When LaTaSn (space group P4/nmm) is calculated with DFT-r2SCAN, the 450 nm reflectance is 47 %, the 550 nm reflectance is 50 %, the 633 nm reflectance is 51 % and the 650 nm reflectance is 51 %. When BaSrRhCu (space group R3m) is calculated with r2SCAN+rVV10, the mean atomic volume is 32.4 Å^3/atom. We ran r2SCAN+rVV10 shifted to the HSE06 gap on La6MgGe2Se14 (space group P3) and found that its ordinary refractive index at 589 nm is 2.94 and its RI at 589 nm (along c) is 2.96. When C21H48N3NaZn (space group P1) is calculated with r2SCAN+rVV10 shifted to the HSE06 gap, the n (λ = 589 nm, E at 40° to a) is 1.60, the n (λ = 589 nm, E at 51° to a) is 1.61 and the principal index of refraction at λ = 589 nm with vibration direction 50° from c is 1.65. When Sc4Pt2Al (space group R-3m) is calculated with DFT-r2SCAN, the wavelength at the reflectance minimum is 510 nm and the R at the reflectance dip is 35 %. When Sr4PtAu (space group P4/mmm) is calculated with DFT-r2SCAN, the minimum strontium–platinum bond distance d_min is 3.21 Å and the minimum strontium–gold bond distance d_min is 3.28 Å. We ran r2SCAN+rVV10 on InSbTe2 (space group P4/mmm) and found that its minimum indium–tellurium bond distance d_min is 3.11 Å and its minimum antimony–tellurium bond distance d_min is 3.11 Å. We ran DFT-r2SCAN on Sr6CaSn(BO3)6 (space group R-3) and found that its band-gap shift per unit pressure is 66.3 meV/GPa, its theoretical band gap volume deformation potential is -5.13 eV, its theoretical volume deformation potential of the minimum direct band gap is -5.28 eV and its B is 77.3 GPa. When BaGaBi2 (space group P4/mmm) is calculated with r2SCAN+rVV10, the Fermi-level DOS projected onto Ba 5d orbitals (per eV per Ba atom) is 0.27, the Fermi-level DOS projected onto Ga 4s orbitals (per eV per Ga atom) is 0.046, the Fermi-level DOS projected onto Ga 4p orbitals (per eV per Ga atom) is 0.28, the Fermi-level DOS projected onto Bi 6s orbitals (per eV per Bi atom) is 0.031 and the Fermi-level DOS projected onto Bi 6p orbitals (per eV per Bi atom) is 0.44. When CaMg5Ni2 (space group Immm) is calculated with DFT-r2SCAN, the unsigned quadrupole coupling constant (QCC) of Ni is 2.08 MHz and the Ni NQR frequency ν_NQR (highest line) is 1.06 MHz. We ran DFT-r2SCAN on the 193Ir Mössbauer spectrum of Sc2Rh3Ir3 (space group Pmmm) and found that its ⟨δ⟩ relative to Ir metal is 0.93 mm/s. When Pt9Ga2Sn (space group P4/mmm) is calculated with DFT-r2SCAN, the formation energy from the elements is -0.44 eV per atom. When YAgSn2Se4 (space group P2/m) is calculated with DFT-r2SCAN, the r²SCAN bandgap excluding SOC is 0.67 eV. When Y6BiSe5 (space group C2/m) is calculated with r2SCAN+rVV10, the σ_abs/V for a small spherical nanoparticle in water at λ = 400–700 nm is 26 μm²/μm³ and the σ_abs/V for a small spherical nanoparticle in water at λ = 700–1350 nm is 14 μm²/μm³. When Mg2SnGeP4 (space group I-4) is calculated with DFT-r2SCAN, the bulk elastic modulus is 67 GPa. When Ti2Pd3Au6 (space group C2/m) is calculated with DFT-r2SCAN (remark: metallic, and in good metals electrons carry most of the heat), the K/G is 3.25, the P-wave velocity VP is 4.05 km/s, the transverse elastic wave velocity vt is 1.89 km/s, the mean sound velocity vm is 2.13 km/s, the T_Debye is 250 K and the minimum phonon thermal conductivity is 0.68 W/(m·K).